Calculated properties

Q: What does B3LYP-D4/C-PCM with no outer waters give for the neutral complex [GeF2(OH)2(H2O)2] in water (octahedral, singlet)?
A: The highest harmonic wavenumber is 3799 cm-1.

Task: estimate the B3LYP-D4/C-PCM with no outer waters result for aqueous [Ru(C6H8N3O2)(H2O)3]²⁺ (octahedral, doublet, ligand bound by 1 amine N, 1 carboxyl O and 1 ring N, protonated at ring N; ligand, in any protonation state: L-histidinate).
Answer: highest harmonic wavenumber 3800 cm-1

Task: estimate the B3LYP-D4/C-PCM with no outer waters result for [Pt(NO3)(H2O)3]+ in water (square planar, singlet, ligand bound by 1 O; ligand, in any protonation state: nitrate).
Answer: highest harmonic wavenumber 3757 cm-1

Task: estimate the B3LYP-D4/C-PCM with no outer waters result for the neutral complex [Ta(C3H7NO2)(OH)5] in water (octahedral, singlet, ligand bound by 1 carboxyl O, protonated at amine N; ligand, in any protonation state: β-alaninate).
Answer: highest harmonic wavenumber 3842 cm-1

Q: What does B3LYP-D4/C-PCM with no outer waters give for the neutral complex [Pb(HO2)(H2O2)(OH)] in water (distorted trigonal pyramidal, singlet, ligand bound by 1 O and 1 OH, protonated at O ×2 and coordinated O; ligand, in any protonation state: peroxide)?
A: The highest harmonic wavenumber is 3786 cm-1.

Task: estimate the B3LYP-D4/C-PCM with no outer waters result for [MoO2F4]3- (solvent: water) (distorted octahedral, doublet).
Answer: highest harmonic wavenumber 851 cm-1

Task: estimate the B3LYP-D4/C-PCM with no outer waters result for [Ni(NH3)(H2O)5]²⁺(aq) (octahedral, triplet).
Answer: highest harmonic wavenumber 3827 cm-1

Task: estimate the B3LYP-D4/C-PCM with no outer waters result for aqueous [Co(H2NSO3)(H2O)5]⁺ (octahedral, quartet, ligand bound by 1 amide N; ligand, in any protonation state: sulfamate).
Answer: highest harmonic wavenumber 3825 cm-1

Task: estimate the B3LYP-D4/C-PCM with no outer waters result for [Ag(C3H4N2)(H2O)2]+ in water (T-shaped, singlet, ligand bound by 1 ring N, protonated at ring N; ligand, in any protonation state: imidazole).
Answer: highest harmonic wavenumber 3843 cm-1

Q: What does B3LYP-D4/C-PCM with no outer waters give for the Ba(C2H4O7P2)(H2O)6²⁻ ion in water solution (distorted capped square antiprismatic, singlet, ligand bound by 3 phosphoryl O, protonated at alcohol O; ligand, in any protonation state: 1-hydroxyethane-1,1-diphosphonate)?
A: The highest harmonic wavenumber is 3846 cm-1.

Task: estimate the B3LYP-D4/C-PCM with no outer waters result for [Hg(C3H4N2)(OH)(H2O)]+ in water (T-shaped, singlet, ligand bound by 1 ring N, protonated at ring N; ligand, in any protonation state: pyrazole).
Answer: highest harmonic wavenumber 3841 cm-1

Task: estimate the B3LYP-D4/C-PCM with no outer waters result for the neutral complex [Hf(C2H5NO2)(OH)4(H2O)] in water (distorted octahedral, singlet, ligand bound by 1 carboxyl O, protonated at amine N; ligand, in any protonation state: glycinate).
Answer: highest harmonic wavenumber 3847 cm-1

Q: What does B3LYP-D4/C-PCM with no outer waters give for [Fe(NCS)(H2O)5]²⁺(aq) (octahedral, sextet, ligand bound by 1 N; ligand, in any protonation state: thiocyanate)?
A: The highest harmonic wavenumber is 3811 cm-1.

Q: What does B3LYP-D4/C-PCM with no outer waters give for the CoF4²⁻ ion in water solution (tetrahedral, quartet)?
A: The highest harmonic wavenumber is 434 cm-1.

Task: estimate the B3LYP-D4/C-PCM with no outer waters result for aqueous [NbO(C4H4O6)(OH)2]⁻ (distorted octahedral, singlet, ligand bound by 1 alcohol OH and 2 carboxyl O, protonated at alcohol O and coordinated alcohol O; ligand, in any protonation state: L-tartrate).
Answer: highest harmonic wavenumber 3793 cm-1

Task: estimate the B3LYP-D4/C-PCM with no outer waters result for [NbO(OH)2(H2O)3]+ in water (distorted octahedral, singlet).
Answer: highest harmonic wavenumber 3826 cm-1

Q: What does B3LYP-D4/C-PCM with no outer waters give for the [Co(H2O)6]³⁺ complex in water (octahedral, singlet)?
A: The highest harmonic wavenumber is 3750 cm-1.

Task: estimate the B3LYP-D4/C-PCM with no outer waters result for [MoOF5]⁻ dissolved in water (octahedral, singlet).
Answer: highest harmonic wavenumber 998 cm-1

Task: estimate the B3LYP-D4/C-PCM with no outer waters result for [BaF(H2O)7]+ in water (distorted dodecahedral, singlet).
Answer: highest harmonic wavenumber 3848 cm-1

Q: What does B3LYP-D4/C-PCM with no outer waters give for the neutral complex [Sc(HO2)3(H2O)3] in water (distorted dodecahedral, singlet, ligand bound by 3 O and 2 OH, protonated at O and coordinated O ×2; ligand, in any protonation state: peroxide)?
A: The highest harmonic wavenumber is 3834 cm-1.

Q: What does B3LYP-D4/C-PCM with no outer waters give for [Ti(C6H5O7)(OH)2(H2O)]⁻ dissolved in water (distorted octahedral, singlet, ligand bound by 1 alcohol O and 2 carboxyl O, protonated at carboxyl O; ligand, in any protonation state: citrate)?
A: The highest harmonic wavenumber is 3823 cm-1.

Task: estimate the B3LYP-D4/C-PCM with no outer waters result for aqueous [Ni(C6H5N3)(H2O)5]²⁺ (octahedral, triplet, ligand bound by 1 ring N, protonated at ring N; ligand, in any protonation state: benzotriazole).
Answer: highest harmonic wavenumber 3822 cm-1

Task: estimate the B3LYP-D4/C-PCM with no outer waters result for the neutral complex [CrF2(OH)(H2O)3] in water (octahedral, quartet).
Answer: highest harmonic wavenumber 3820 cm-1

Task: estimate the B3LYP-D4/C-PCM with no outer waters result for [Co(C2O4)(H2O)4]+ in water (octahedral, singlet, ligand bound by 2 carboxyl O; ligand, in any protonation state: oxalate).
Answer: highest harmonic wavenumber 3774 cm-1